Simulation summary

Calculations on the (001) facet of Er4Ni3Si [Pmm2] with r2SCAN (remark: on the first side of (001), N next to Er, H to Er and Ni) yield a r2SCAN activation energy for dissociation of adsorbed NH3 of 0.61 eV, a r2SCAN energy of NH3 fragments coadsorbed on neighboring sites of -1.95 eV and a NH3 dissociation TS energy (r2SCAN) of -0.238 eV. With r2SCAN, we obtain for the (10-10) facet of Sc2InTe [P63/mmc] (remark: on (10−10), next to Sc) a r2SCAN activation energy for dissociation of adsorbed NH3 of 0.99 eV and a NH3 dissociation TS energy (r2SCAN) of -0.15 eV.